Formula & System & Method & Remark & Result \\
\hline
transition state of the gas-phase reaction CoCp2 + SiF(OSiH3)3 → CoCpF + Si(OSiH3)3(cyclo[CHCHCHCHCH]) & quartet path; second reactant: a molecular model of a fluoride; surface modeled: silica & ωB97X-D3(BJ) & - & length of the developing silicon–carbon bond 1.99 Å; BO_Mayer(Si–C) of the forming bond 0.81 \\
reactant complex of the gas-phase reaction CoCp(CO)2 + Si(OH)(OSiH3)3 → Co(OH)(CO)2 + Si(OSiH3)3(cyclo[CHCHCHCHCH]) & singlet; second reactant: a molecular model of a lone silanol; surface modeled: silica & ωB97X-D3(BJ) & - & Si–C separation for the bond created by the reaction 3.81 Å; Mayer bond order (MBO) of the Si–C bond created during the reaction 0.00 \\
first transition state in the aqueous cleavage of the Si-C bond of Si(OH)3-CH3 (a cluster model of a low-k organosilicate) by acid hydrolysis with H3O⁺ & 4 further explicit waters, etchant at 1 mol/L, dissociative path; at this point: Si-C breaks and H transfer & B3LYP-D4/C-PCM & a structure keeps a stray imaginary mode & Si(central)–C(leaving) bond length 1.998 Å; unsigned wavenumber of the imaginary mode 746 cm-1 \\
second transition state in the aqueous cleavage of the Si-C bond of Si(OH)3-CH3 (a cluster model of a low-k organosilicate) by acid hydrolysis with H3O⁺ & 2 further explicit waters, etchant at 1 mol/L, dissociative path; at this point: H transfer & B3LYP-D4/C-PCM & - & Si(central)–C(leaving) bond length 3.040 Å; unsigned wavenumber of the imaginary mode 358 cm-1 \\
intermediate in the aqueous cleavage of the Si-C bond of SiF3-CH2SiH3 (a cluster model of SiC or SiCO) by two HF & 3 further explicit waters, etchant at 1 mol/L, its parts already together, associative path; at this point: adduct & B3LYP-D4/C-PCM & - & Si(central)–C(leaving) bond length 1.853 Å \\
transition state 1 of H$_{3}$PO$_{4}$ cleaving the Si-C bond between Si(OH)F$_{2}$ and CH$_{3}$ in an organosilicate low-k dielectric cluster model, in water & 3 further explicit waters, etchant at 1 mol/L, associative path; at this point: Si-O forms & B3LYP-D4/C-PCM & - & Si(central)–C(leaving) bond length 1.838 Å; unsigned wavenumber of the imaginary mode 139 cm-1; r(Si–O, forming) 2.294 Å; entering group–reaction centre–leaving group angle 82 ° \\
transition state of the gas-phase ligand exchange Pt(CH3)2(cod) + SiH2Cl2 → PtH(CH3)(cod) + SiHCl2CH3 & singlet path, step 1 of 2; cod: 1,5-cyclooctadiene & ωB97X-D3(BJ) & - & Si–C separation for the bond created by the reaction 3.00 Å; Mayer bond order (MBO) of the Si–C bond created during the reaction 0.07 \\
intermediate in the aqueous oxidation of the Si-C bond of Si(OH)F2-CH3 (a cluster model of a low-k organosilicate) by HO2⁻ & 3 further explicit waters, etchant at 1 mol/L, multistep oxidation; at this point: adduct & B3LYP-D4/C-PCM & - & Si(central)–C(leaving) bond length 1.878 Å \\
transition state in the aqueous cleavage of the Si-C bond of Si(OH)3-C6H5 (a cluster model of a low-k film, as made or after a plasma) by water & 3 further explicit waters, in pure water, direct path with no adduct; at this point: Si-O forms, Si-C breaks and 4 H transfers & B3LYP-D4/C-PCM & - & Si(central)–C(leaving) bond length 2.141 Å; unsigned wavenumber of the imaginary mode 1012 cm-1; r(Si–O, forming) 1.765 Å; entering group–reaction centre–leaving group angle 178 ° \\
the transition state of the gas-phase protolysis SiH(CH3)3 + PH3 → CH3SiH(CH3)PH2 + CH4 & singlet path & ωB97X-D3(BJ) & - & interatomic distance R(Si-C) of the cleaving bond 2.17 Å; order of the breaking silicon-carbon bond from Mayer analysis 0.57; interatomic distance R(H-P) of the cleaving bond 1.93 Å; order of the breaking hydrogen-phosphorus bond from Mayer analysis 0.35; length of the developing silicon–phosphorus bond 2.69 Å; BO_Mayer(Si–P) of the forming bond 0.42 \\